r2SCAN+rVV10 predicts that a free-standing (110) film of 3 cation layers cut from monoclinic (P21/c) Hf0.5Zr0.5O2 (Hf and Zr in alternate planes, bare) (remark: not checked against measurements; it may have no barrier to the lower form; only metastable) has a mean nearest-neighbor cation–anion distance in cation layer 1 from the face with higher E_vac of 2.071 Å, a mean nearest-neighbor cation–anion distance in cation layer 2 from the face with higher E_vac of 2.140 Å and a mean nearest-neighbor cation–anion distance in cation layer 3 from the face with higher E_vac of 2.049 Å.
r2SCAN+rVV10 predicts that a slab model of the antipolar orthorhombic Pbca HfO₂ (011) surface (free-standing, 5 cation layers) (indexed with a = 10.0 Å, b = 5.2 Å, c = 5.0 Å, no adsorbates) (remark: not checked against measurements; it may have no barrier to the lower form; only metastable) has an average nearest-neighbour bond length in cation plane 1 counted inwards from the surface (mean of upper and lower faces) of 2.061 Å, an average nearest-neighbour bond length in cation plane 2 counted inwards from the surface (mean of upper and lower faces) of 2.134 Å and an average nearest-neighbour bond length in cation plane 3 counted inwards from the surface (mean of upper and lower faces) of 2.151 Å.
r2SCAN+rVV10 gives a freestanding (111)-oriented ZrO₂ thin film 5 cation layers thick, cut from the ferroelectric orthorhombic Pca2_1 phase (clean slab at +3% equibiaxial strain, polar axis along [001]) (remark: not checked against measurements) a mean cation–anion bond length in cation layer 1 (numbered from the positively polarized face) of 2.121 Å, a mean cation–anion bond length in cation layer 2 (numbered from the positively polarized face) of 2.138 Å, a mean cation–anion bond length in cation layer 3 (numbered from the positively polarized face) of 2.139 Å, a mean cation–anion bond length in cation layer 4 (numbered from the positively polarized face) of 2.143 Å and a mean cation–anion bond length in cation layer 5 (numbered from the positively polarized face) of 2.127 Å.
r2SCAN+rVV10 gives an unsupported (110) slab of rutile TiO₂ (space group P42/mnm) containing 4 cation layers (2×1 surface unit cell, area 38 Å², NH₃ adsorbed on both sides, 2 on each) (remark: not checked against measurements) an average nearest-neighbour bond length in cation plane 1 counted inwards from the surface (mean of upper and lower faces) of 1.936 Å and an average nearest-neighbour bond length in cation plane 2 counted inwards from the surface (mean of upper and lower faces) of 1.945 Å.